Computed values

Calculations on an ordered monolayer of the alcohol C18H38O (R-OH → RO* + ½ H2, R = octadecyl) on pristine (110) facet of Ta with r2SCAN+rVV10 on rev-vdW-DF2 geometries (remark: this kind of calculation missed its lab check) yield a most stable coverage by energy per molecule (among 3.72, 4.35 and 5.21) of 3.72 molecules/nm². Calculations on an ordered monolayer of the sulfonic acid C6H6O3S (R-SO3H → RSO3* + ½ H2, R = phenyl) on pristine (111) facet of Ag with rev-vdW-DF2 (remark: this kind of calculation missed its lab check) yield a most stable coverage by energy per molecule (among 3.47, 3.97 and 4.63) of 4.63 molecules/nm². With rev-vdW-DF2, we obtain for an ordered monolayer of the alkyne C6H10 (R-C≡CH → RCC* + ½ H2, R = butyl) on bare Ir(111) (remark: this kind of calculation missed its lab check) a most stable coverage by energy per molecule (among 3.93, 4.49 and 5.24) of 3.93 molecules/nm². With BEEF-vdW on rev-vdW-DF2 geometries, we obtain for an ordered monolayer of the thiol C4H10S (R-SH → RS* + ½ H2, R = butyl) on clean (100) facet of TiC (remark: this kind of calculation missed its lab check) a most stable coverage by energy per molecule (among 3.57, 4.29 and 5.36) of 3.57 molecules/nm². With optB88-vdW on rev-vdW-DF2 geometries, we obtain for an ordered monolayer of the silanetriol C6H7F9O3Si (O-H* + R-Si(OH)3 → O-Si(OH)2R* + H2O, R = 1H,1H,2H,2H-perfluorohexyl) on 4H-SiC(0001), with one OH on each top Si atom (remark: this kind of calculation missed its lab check; on the hexagonally stacked one of this polytype's two terraces; the silanes aren't cross-linked) a most stable coverage by energy per molecule (among 2.44, 3.05 and 3.49) of 3.05 molecules/nm². With r2SCAN+rVV10 on rev-vdW-DF2 geometries, we obtain for an ordered monolayer of the carboxylic acid C11H5F17O2 (R-COOH → RCOO* + ½ H2, R = 1H,1H,2H,2H-perfluorodecyl) on bare WC(0001), ending in W (remark: this kind of calculation missed its lab check; at one density or more, a carboxylate has bent over, and binds through its carbon too) a most stable coverage by energy per molecule (among 2.28, 2.73 and 3.42) of 2.73 molecules/nm². With optB88-vdW on rev-vdW-DF2 geometries, we obtain for an ordered monolayer of the sulfonic acid C18H38O3S (R-SO3H → RSO3* + H*, R = octadecyl, H* on a surface anion) on clean rutile GeO<sub>2</sub> (110) surface (remark: this kind of calculation missed its lab check; sensitive to the slab's thickness; at one density or more, not every molecule is bonded to the surface; at one density or more, protons moved, so the layer isn't quite the equation's product) a most stable coverage by energy per molecule (among 2.8, 3.74 and 4.2) of 2.80 molecules/nm². With BEEF-vdW on rev-vdW-DF2 geometries, we obtain for an ordered monolayer of the phosphonic acid C6H2F5O3P (R-PO(OH)2 → RPO3H* + ½ H2, R = pentafluorophenyl) on clean (100) facet of TiN (remark: this kind of calculation missed its lab check) a most stable coverage by energy per molecule (among 2.8, 3.2 and 3.74) of 3.20 molecules/nm². With r2SCAN+rVV10 on rev-vdW-DF2 geometries, we obtain for an ordered monolayer of the thiol C11H22S (R-SH → RS* + H*, R = undec-10-enyl, H* on a surface anion) on clean rutile TiO<sub>2</sub> (110) surface (remark: this kind of calculation missed its lab check; sensitive to the slab's thickness; at one density or more, not every molecule is bonded to the surface; at one density or more, protons moved, so the layer isn't quite the equation's product) a most stable coverage by energy per molecule (among 2.61, 3.49 and 5.23) of 2.61 molecules/nm². Calculations on an ordered monolayer of the carboxylic acid C11H5F17O2 (R-COOH → RCOO* + ½ H2, R = 1H,1H,2H,2H-perfluorodecyl) on clean (110) facet of RuAl with r2SCAN+rVV10 on rev-vdW-DF2 geometries (remark: this kind of calculation missed its lab check; r2SCAN+rVV10's magnetism here may be an artefact) yield a most stable coverage by energy per molecule (among 2.28, 2.66 and 3.19) of 2.66 molecules/nm². With r2SCAN+rVV10 on rev-vdW-DF2 geometries, we obtain for an ordered monolayer of the carboxylic acid C12H25NO2 (R-COOH → RCOO* + ½ H2, R = 11-aminoundecyl) on bare Mo(110) (remark: this kind of calculation missed its lab check; at one density or more, a carboxylate has bent over, and binds through its carbon too) a most stable coverage by energy per molecule (among 3.58, 4.09 and 4.77) of 3.58 molecules/nm². Calculations on an ordered monolayer of the phosphonic acid C18H39O3P (R-PO(OH)2 → RPO3H* + ½ H2, R = octadecyl) on pristine (0001) facet of Co with BEEF-vdW on rev-vdW-DF2 geometries (remark: this kind of calculation missed its lab check) yield a most stable coverage by energy per molecule (among 3.17, 3.81 and 4.76) of 4.76 molecules/nm².